Computed values

crystal & space group & functional & calculated energy band gap [eV] \\
\hline
ScAlN2 & P3m1 & PBE0 & 4.89 \\